Ge$_2$Sn$_3$SiN$_8$ (Pm), under biaxial strain of -1.5% in the (100) plane | DFT-PBE (remark: doubtful) | harmonic average of the effective mass of holes over crystal directions 1.932 m₀
Ge$_2$Si (Imma) | DFT-PBEsol | harmonic average of the effective mass of holes over crystal directions 0.111 m₀
CdZnSnO$_4$ (Pmma), -1.5% axial strain in the [001] direction | DFT-PBEsol (remark: doubtful) | harmonic average of the effective mass of holes over crystal directions 2.977 m₀
Pb$_2$SnTiO$_6$ (Fm$\bar{3}$m) | PBEsol+U | harmonic average of the effective mass of holes over crystal directions 0.531 m₀
ScGe$_2$SbTe$_5$ (P3m1) | DFT (LDA) (remark: doubtful: the gap is so narrow that the bands may be inverted) | harmonic average of the effective mass of holes over crystal directions 0.055 m₀
InSc$_2$AlN$_4$ (P$\bar{4}$m2), (001) plane strained biaxially by +1.5%, remaining dimensions unchanged | DFT (r2SCAN) (remark: doubtful) | harmonic average of the effective mass of holes over crystal directions 8.773 m₀
Cs$_2$LiLuCl$_6$ (R$\bar{3}$m), +1.2% axial strain in the [11$\bar{2}$0] direction | DFT (LDA) | harmonic average of the effective mass of holes over crystal directions 1.627 m₀ | elastic strain energy 0.362 meV per atom | applied uniaxial stress (σ > 0 for tension) 0.396 GPa
MgZnSi$_2$O$_6$ (R3) | PBE+D3(BJ) (remark: doubtful) | harmonic average of the effective mass of holes over crystal directions 2.304 m₀
15R-SiC (R3m), under biaxial strain of +1.2% in the (0001) plane | DFT-PBEsol | harmonic average of the effective mass of holes over crystal directions 0.529 m₀ | elastic strain energy 5.348 meV per atom | mean in-plane stress σ$_∥$ (positive = tensile) 6.814 GPa; vs measured: SiC (6H, P63mc): hole mass = 1 m_e (p-type, Hall measurements)
ZrSi$_5$C$_6$ (P3m1) | GFN1-xTB (tight binding) | harmonic average of the effective mass of holes over crystal directions 1.247 m₀ | elastic stiffness constant C$_{11}$ 350.1 GPa | elastic stiffness constant C$_{12}$ 111.8 GPa | elastic stiffness constant C$_{13}$ 78.85 GPa | elastic stiffness constant C$_{33}$ 347.3 GPa
MgSc6HfO12 (C2), -1% biaxial strain in the (001) plane | DFT-PBE (remark: doubtful) | harmonic average of the effective mass of holes over crystal directions 2.977 m₀
Ge3Si13 (Cm), -1.6% biaxial strain in the (001) plane | GLLB-SC | harmonic average of the effective mass of holes over crystal directions 0.216 m₀
wurtzite AlN (P6$_3$mc), +3.6% shear deformation between [0001] and [11$\bar{2}$0] | PW91 | harmonic average of the effective mass of holes over crystal directions 0.705 m₀ | elastic strain energy 4.840 meV per atom | shear stress τ 4.014 GPa
Sn$_3$GeO$_8$ (Pmmm) | DFT (r2SCAN) | harmonic average of the effective mass of holes over crystal directions 1.574 m₀
SnCdO$_2$ (P4mm), under 3 GPa | DFT-PBE (remark: doubtful) | harmonic average of the effective mass of holes over crystal directions 0.514 m₀
In$_2$Al$_5$PAs$_6$ (Cm), +3.6% shear deformation between [100] and [010] | DFT (r2SCAN) | harmonic average of the effective mass of holes over crystal directions 0.262 m₀ | elastic strain energy 3.139 meV per atom | shear stress τ 1.165 GPa